Computed values

the rupture of the Ge–H bond in GeH(GeH3)(OH)-H (a cluster representing germanium) on reaction with HF2⁻ in aqueous medium (with 3 extra water molecules treated explicitly, 1 mol L⁻¹ etchant, direct pathway involving no adduct) was studied in r2SCAN-D4/SMD//B3LYP-D4 (remark: this method missed its lab check; ωB97M-V's barriers for Ge and SiGe are far above those from measured etch rates), where its Gibbs energy barrier at 25 °C (largest rise from the reactants or any minimum reached first) equals 99.3 kJ/mol and its log10 of the Eyring rate per bond in s⁻¹ (25 °C, 1 mol/L of etchant) equals -4.6.

Within ωB97M-V/C-PCM//B3LYP-D4, the aqueous cleavage of the Si-Cl bond of Si(OSiH3)(OH)2-Cl (a cluster model of SiO2 with leftover Cl) by water (helped by HF) (plus 3 explicit H2O, etchant conc. 1 M, proceeding directly with no adduct on a path other than the lowest found) (remark: this method missed its lab check) is found to have a Gibbs energy barrier at 25 °C (largest rise from the reactants or any minimum reached first) of 52.0 kJ/mol.

the aqueous cleavage of the Si-O bond of Si((CH2)3NH2)(OH)2-OSiH3 (a cluster model of a low-k film or a silane's monolayer) by HF with H3O⁺ (3 extra explicit H2O, [preassociated etchant] = 1 M, associative alternative to the lowest-energy path found) was studied in ωB97M-V/C-PCM//B3LYP-D4 (remark: this method missed its lab check), where its Gibbs energy barrier at 25 °C (largest rise from the reactants or any minimum reached first) equals 48.1 kJ/mol.

Within LC-ωPBE-D3(BJ)/SMD//B3LYP-D4, wet-chemical Ge-Si bond oxidation in SiGe (Ge(SiH3)(OH)2-SiH3 cluster) by aqueous H2O2 containing HCl (3 further explicit waters, etchant at 1 mol/L, its parts already together, an alternative to the lowest path found, multistep oxidation) (remark: this method missed its lab check; ωB97M-V's barriers for Ge and SiGe are far above those from measured etch rates) is found to have a Gibbs energy barrier at 25 °C (largest rise from the reactants or any minimum reached first) of 112.6 kJ/mol.

Within ωB97M-V/C-PCM//B3LYP-D4, the aqueous oxidation of the Si-Si bond of Si(BH3⁻)(SiH3)(OH)-SiH3 (a cluster model of silicon with boron) by HO2⁻ (explicit solvation by 3 extra waters, 1 molar etchant, oxidation in more than one elementary step) (remark: this method missed its lab check; continuum solvation is poor at so high a charge) is found to have a Gibbs energy barrier at 25 °C (largest rise from the reactants or any minimum reached first) of 55.6 kJ/mol and a log10 of the Eyring rate per bond in s⁻¹ (25 °C, 1 mol/L of etchant) of 3.1.

Within ωB97M-V/C-PCM//B3LYP-D4, the rupture of the Ge–H bond in GeH(GeH3)F-H (a cluster representing germanium) on reaction with HF2⁻ in aqueous medium (3 additional explicit water molecules, 1 M etchant, associative pathway, not the lowest path found) (remark: this method missed its lab check; rough, as a constrained structure stands in for a saddle; ωB97M-V's barriers for Ge and SiGe are far above those from measured etch rates) is found to have a Gibbs energy barrier at 25 °C (largest rise from the reactants or any minimum reached first) of 129.8 kJ/mol.

the aqueous-phase reaction Si(SiH3)F2-SiH3 + HF in the presence of HCl (Si–Si cleavage, Si cluster model) (alternative to the most favorable pathway found, direct with no intermediate adduct, 3 additional explicit H₂O, 1 M preformed etchant complex) was studied in DLPNO-CCSD(T)/CBS//B3LYP-D4 plus ωB97M-V/SMD solvation (remark: this method missed its lab check), where its Gibbs energy barrier at 25 °C (largest rise from the reactants or any minimum reached first) equals 112.9 kJ/mol.

Within ωB97M-V/C-PCM//B3LYP-D4, the aqueous cleavage of the Ge-O bond of Ge(OH)2F-OSiH3 (a cluster model of SiGe's oxide) by F⁻ (3 further explicit waters, etchant at 1 mol/L, associative path) (remark: this method missed its lab check) is found to have a Gibbs energy barrier at 25 °C (largest rise from the reactants or any minimum reached first) of 56.8 kJ/mol and a log10 of the Eyring rate per bond in s⁻¹ (25 °C, 1 mol/L of etchant) of 2.8.

the breaking of the silicon-silicon bond in SiH2(OH)-SiH2F (a molecular model of silicon) by the OH⁻ ion in water (associative pathway, 3 additional explicit waters, etchant concentration 1 mol/L) was studied in PBE0-D3(BJ)/SMD//B3LYP-D4 (remark: this method missed its lab check), where its Gibbs energy barrier at 25 °C (largest rise from the reactants or any minimum reached first) equals 48.6 kJ/mol and its log10 of the Eyring rate per bond in s⁻¹ (25 °C, 1 mol/L of etchant) equals 4.3.

the aqueous-phase hydrolysis of the Ga-N linkage by H3O⁺ in the Ga(OH)2(H2O)-NH2 cluster representing GaN (3 additional explicit water molecules, 1 M etchant, hydrolysis) was studied in ωB97M-V/SMD//B3LYP-D4 (remark: this method missed its lab check; the metal has fewer neighbors than in many solids, so may react far more easily than its film; the metal may hold too few waters; ωB97M-V's barriers on metals are below measured ones), where its Gibbs energy barrier at 25 °C (largest rise from the reactants or any minimum reached first) equals 41.6 kJ/mol and its log10 of the Eyring rate per bond in s⁻¹ (25 °C, 1 mol/L of etchant) equals 5.5.

the aqueous Si-Si bond oxidation reaction Si(OH)3-SiH3 + Br2 (cluster model of silicon) (3 extra explicit waters, c(etchant) = 1 mol/L, oxidation in one step) was studied in ωB97M-V/C-PCM//B3LYP-D4 (remark: this method missed its lab check), where its Gibbs energy barrier at 25 °C (largest rise from the reactants or any minimum reached first) equals 82.2 kJ/mol and its log10 of the Eyring rate per bond in s⁻¹ (25 °C, 1 mol/L of etchant) equals -1.6.

Within ωB97M-V/SMD//B3LYP-D4, the aqueous cleavage of the Si-N bond of Si(CH3)(OH)2-NHSiH3 (a cluster model of SiCN) by HF2⁻ (3 further explicit waters, etchant at 1 mol/L, associative path) (remark: this method missed its lab check; ωB97M-V's Si-N barriers are far below those from measured etch rates) is found to have a Gibbs energy barrier at 25 °C (largest rise from the reactants or any minimum reached first) of 63.0 kJ/mol, a log10 of the Eyring rate per bond in s⁻¹ (25 °C, 1 mol/L of etchant) of 1.7 and a log10 of the second-order Eyring rate constant per bond in L mol⁻¹ s⁻¹ (25 °C, dilute limit) of 1.7.

Within LC-ωPBE-D3(BJ)/SMD//B3LYP-D4, the aqueous cleavage of the Si-C bond of Si(OH)3-CH=CH2 (a cluster model of a low-k film, as made or after a plasma) by OH⁻ (associative pathway, 3 additional explicit waters, etchant concentration 1 mol/L) (remark: this method missed its lab check; B3LYP-D4 and ωB97M-V disagree, so the saddle may be misplaced) is found to have a Gibbs energy barrier at 25 °C (largest rise from the reactants or any minimum reached first) of 119.6 kJ/mol and a log10 of the Eyring rate per bond in s⁻¹ (25 °C, 1 mol/L of etchant) of -8.2.

Within LC-ωPBE-D3(BJ)/SMD//B3LYP-D4, the aqueous cleavage of the Sn-O bond of Sn(CH3)(OH)2-OSn(OH)2CH3 (a cluster model of a tin-oxo resist) by HF2⁻ with NH4⁺ (route starting with metal binding of the new group, in 1 M pre-associated etchant with 3 extra explicit solvent waters) (remark: this method missed its lab check; the metal has fewer neighbors than in many solids, so may react far more easily than its film; the metal may hold too few waters; ωB97M-V's barriers on metals are below measured ones; forms with a further bridge, which can be much lower, were left out) is found to have a Gibbs energy barrier at 25 °C (largest rise from the reactants or any minimum reached first) of 41.8 kJ/mol and a log10 of the Eyring rate per bond in s⁻¹ (25 °C, 1 mol/L of preassociated etchant) of 5.5.

the aqueous cleavage of the Si-O bond of Si(OH)2-O in the ring Si(OH)2O(SiH2O)3 (a cluster model of SiO2) by acid hydrolysis with H3O⁺ (associative pathway, 3 additional explicit waters, etchant concentration 1 mol/L) was studied in PBE0-D3(BJ)/SMD//B3LYP-D4 (remark: this method missed its lab check; probably too high, as the hydronium must stay beside the bond), where its Gibbs energy barrier at 25 °C (largest rise from the reactants or any minimum reached first) equals 89.5 kJ/mol and its log10 of the Eyring rate per bond in s⁻¹ (25 °C, 1 mol/L of etchant) equals -2.9.

Within ωB97M-V/SMD//B3LYP-D4, the breaking of the silicon-silicon bond in Si(SiH3)(OH)F-SiH3 (a molecular model of silicon) by the OH⁻ ion in water (associative pathway, 3 additional explicit waters, etchant concentration 1 mol/L) (remark: this method missed its lab check) is found to have a Gibbs energy barrier at 25 °C (largest rise from the reactants or any minimum reached first) of 42.9 kJ/mol, a log10 of the Eyring rate per bond in s⁻¹ (25 °C, 1 mol/L of etchant) of 5.3 and a log10 of the second-order Eyring rate constant per bond in L mol⁻¹ s⁻¹ (25 °C, dilute limit) of 9.7.